With B2GP-PLYP-D3(BJ)//ωB97X-D3(BJ), we obtain for gaseous W(CO)5(PMe3) (name: pentacarbonyl(trimethylphosphine)tungsten) (remark: not checked against measurements) a vertical IP of 7.74 eV and an adiabatic ionization potential of 7.62 eV.
Calculations on gaseous Ge(NH2)(dmamp) (name: amido(1-dimethylamino-2-methyl-2-propoxo)germanium) with ωB97M-V//ωB97X-D3(BJ) (remark: not checked against measurements) yield a vertical IP of 7.63 eV and an adiabatic ionization potential of 7.09 eV.
With PBE0-D3(BJ)//ωB97X-D3(BJ), we obtain for gaseous CrO2Et2 (name: diethyldioxochromium) (remark: not checked against measurements; the double hybrid and the other functionals disagree) a vertical IP of 9.94 eV.
Calculations on gaseous LaCl2(OtBu) (name: (tert-butoxo)dichlorolanthanum) with B2GP-PLYP-D3(BJ)//ωB97X-D3(BJ) (remark: not checked against measurements) yield a vertical IP of 9.98 eV, an adiabatic ionization potential of 9.11 eV, an E(neutral) − E(anion) with both at the neutral equilibrium geometry of 0.96 eV, an EA (adiabatic) of 1.04 eV and an anion vertical detachment energy of 1.17 eV.
With CCSD(T)//ωB97X-D3(BJ), we obtain for gaseous LaCl2(NEt2) (name: dichloro(diethylamido)lanthanum) (remark: not checked against measurements) a vertical IP of 8.35 eV, an adiabatic ionization potential of 7.53 eV, an E(neutral) − E(anion) with both at the neutral equilibrium geometry of 0.90 eV, an EA (adiabatic) of 1.02 eV and an anion vertical detachment energy of 1.12 eV.
With r2SCAN-D4//ωB97X-D3(BJ), we obtain for gaseous AsMe2(OiPr) (name: isopropoxydimethylarsine) (remark: not checked against measurements) a vertical IP of 8.48 eV and an adiabatic ionization potential of 7.80 eV.
With PBE0-D3(BJ)//ωB97X-D3(BJ), we obtain for gaseous NbCl5(py) (name: pentachloro(pyridine)niobium) (remark: not checked against measurements) a vertical IP of 9.79 eV, an adiabatic ionization potential of 9.23 eV, an E(neutral) − E(anion) with both at the neutral equilibrium geometry of 2.44 eV, an EA (adiabatic) of 2.79 eV and an anion vertical detachment energy of 3.01 eV.
Calculations on gaseous ZrCl3(hmds) (name: (bis(trimethylsilyl)amido)trichlorozirconium) with r2SCAN-D4//ωB97X-D3(BJ) (remark: not checked against measurements) yield a vertical IP of 8.82 eV, an adiabatic ionization potential of 8.41 eV, an E(neutral) − E(anion) with both at the neutral equilibrium geometry of 0.51 eV, an EA (adiabatic) of 1.27 eV and an anion vertical detachment energy of 1.82 eV.
Calculations on gaseous Ta(NEt)I3 (name: (ethylimido)triiodotantalum) with CCSD(T)//ωB97X-D3(BJ) (remark: not checked against measurements) yield a vertical IP of 9.09 eV, an adiabatic ionization potential of 8.95 eV and an EA (adiabatic) of 1.65 eV.
Calculations on gaseous MnEt(CO)4 (name: tetracarbonyl(ethyl)manganese) with PBE0-D3(BJ)//ωB97X-D3(BJ) (remark: not checked against measurements; the double hybrid and the other functionals disagree) yield a vertical IP of 8.10 eV and an adiabatic ionization potential of 7.76 eV.
Calculations on gaseous CoCp(CO)(NCMe) (name: (acetonitrile)(carbonyl)(cyclopentadienyl)cobalt) with r2SCAN-D4//ωB97X-D3(BJ) (remark: not checked against measurements; the double hybrid and the other functionals disagree; a ground state's spin is unsure) yield a vertical IP of 5.97 eV and an adiabatic ionization potential of 5.92 eV.
With r2SCAN-D4//ωB97X-D3(BJ), we obtain for gaseous GaCl2(hfac) (name: dichloro(hexafluoroacetylacetonato)gallium) (remark: not checked against measurements) a vertical IP of 10.32 eV, an adiabatic ionization potential of 10.07 eV, an E(neutral) − E(anion) with both at the neutral equilibrium geometry of 2.17 eV, an EA (adiabatic) of 2.84 eV and an anion vertical detachment energy of 3.26 eV.
Calculations on gaseous CrOCl4 (name: tetrachlorooxochromium) with CCSD(T)//ωB97X-D3(BJ) (remark: not checked against measurements) yield a vertical IP of 10.78 eV and an EA (adiabatic) of 5.32 eV.
Calculations on gaseous TePhCl (name: chloro(phenyl)tellurium) with CCSD(T)//ωB97X-D3(BJ) (remark: not checked against measurements) yield a vertical IP of 8.21 eV, an adiabatic ionization potential of 7.97 eV, an E(neutral) − E(anion) with both at the neutral equilibrium geometry of 0.65 eV, an EA (adiabatic) of 1.65 eV and an anion vertical detachment energy of 2.59 eV.
Calculations on gaseous ScCl3(PMe3) (name: trichloro(trimethylphosphine)scandium) with B2GP-PLYP-D3(BJ)//ωB97X-D3(BJ) (remark: not checked against measurements) yield a vertical IP of 10.05 eV, an adiabatic ionization potential of 8.91 eV, an E(neutral) − E(anion) with both at the neutral equilibrium geometry of -0.13 eV, an EA (adiabatic) of 0.59 eV and an anion vertical detachment energy of 1.17 eV.
With r2SCAN-D4//ωB97X-D3(BJ), we obtain for gaseous BMe3(SMe2) (name: (dimethyl sulfide)trimethylboron) (remark: not checked against measurements) a vertical IP of 8.98 eV and an adiabatic ionization potential of 8.15 eV.
With PBE0-D3(BJ)//ωB97X-D3(BJ), we obtain for gaseous Cu(nacnac)(OH2) (name: aqua(N,N'-dimethyl-2,4-pentanediiminato)copper) (remark: not checked against measurements) a vertical IP of 6.17 eV.
Calculations on gaseous Pd(OH)(Me-amd) (name: (N,N'-dimethylacetamidinato)(hydroxo)palladium) with B2GP-PLYP-D3(BJ)//ωB97X-D3(BJ) (remark: not checked against measurements; spin-contaminated) yield a vertical IP of 8.17 eV.
With B2GP-PLYP-D3(BJ)//ωB97X-D3(BJ), we obtain for gaseous Zr(NHtBu)(OMe)3 (name: (tert-butylamido)trimethoxozirconium) (remark: not checked against measurements) a vertical IP of 7.98 eV and an adiabatic ionization potential of 7.34 eV.
Calculations on gaseous ScEt2(OH) (name: diethyl(hydroxo)scandium) with ωB97M-V//ωB97X-D3(BJ) (remark: not checked against measurements) yield a vertical IP of 8.07 eV, an adiabatic ionization potential of 7.31 eV, an adiabatic EA (anion rearranges during geometry optimization) of 0.24 eV and a vertical electron detachment energy of the rearranged anion of 0.63 eV.
With PBE0-D3(BJ)//ωB97X-D3(BJ), we obtain for gaseous Te(OiPr)2 (name: diisopropoxotellurium) (remark: not checked against measurements) a vertical IP of 7.88 eV, an adiabatic ionization potential of 7.49 eV, an EA (adiabatic) of 1.24 eV and an anion vertical detachment energy of 2.68 eV.
With PBE0-D3(BJ)//ωB97X-D3(BJ), we obtain for gaseous Sc(OH)(OiPr)2 (name: hydroxodiisopropoxoscandium) (remark: not checked against measurements) a vertical IP of 8.90 eV, an adiabatic ionization potential of 8.54 eV, an EA (adiabatic) of 0.35 eV and an anion vertical detachment energy of 0.64 eV.
Calculations on gaseous NbCl4(OtBu) (name: (tert-butoxo)tetrachloroniobium) with ωB97M-V//ωB97X-D3(BJ) (remark: not checked against measurements) yield a vertical IP of 10.48 eV, an E(neutral) − E(anion) with both at the neutral equilibrium geometry of 2.51 eV, an EA (adiabatic) of 2.91 eV and an anion vertical detachment energy of 3.18 eV.
With PBE0-D3(BJ)//ωB97X-D3(BJ), we obtain for gaseous LaCp2(SiH3) (name: bis(cyclopentadienyl)(silyl)lanthanum) (remark: not checked against measurements) a vertical IP of 7.20 eV, an adiabatic IP (cation undergoes rearrangement) of 6.64 eV, an E(neutral) − E(anion) with both at the neutral equilibrium geometry of 0.64 eV, an EA (adiabatic) of 0.79 eV and an anion vertical detachment energy of 0.77 eV.